DFT results

At the SCAN level, orthorhombic Ag₂ZnIn intermetallic in Fmmm shows a density of states within about 0.4 eV of the Fermi energy of 0.274 states/eV per atom.
At the BEEF-vdW level, hexagonal tantalum niobium nitride (Ta₂NbN₃) in P6₃/mmc shows a density of states within about 0.4 eV of the Fermi energy of 0.282 states/eV per atom.
According to PBEsol, tetragonal TiRhCu₂Al₈ intermetallic in P422 has a density of states within about 0.4 eV of the Fermi energy of 0.487 states/eV per atom.
According to r2SCAN+SOC, rhombohedral titanium niobium vanadium nitride (Ti₂NbV₃N₆) in R3 has a density of states within about 0.4 eV of the Fermi energy of 0.567 states/eV per atom.
According to optB88-vdW, Hf3Se2 in I4/mmm has a density of states within about 0.4 eV of the Fermi energy of 0.384 states/eV per atom.
At the vdW-DF-cx level, Al3GaN2As2 in Amm2 shows a density of states within about 0.4 eV of the Fermi energy of 0.174 states/eV per atom.
At the HISS+SOC level, rock-salt zirconium carbide shows a density of states within about 0.4 eV of the Fermi energy of 0.075 states/eV per atom.
At the PBEsol level, rhombohedral PbSi₆C₂Ge₅ in R3m shows a density of states within about 0.4 eV of the Fermi energy of 0.097 states/eV per atom, a VRH shear modulus G of 54.03 GPa, a Hill Young's modulus EH of 134.2 GPa, an elastic constant C11 of 158.7 GPa, an elastic constant C12 of 53.84 GPa and an elastic constant C13 of 39.05 GPa.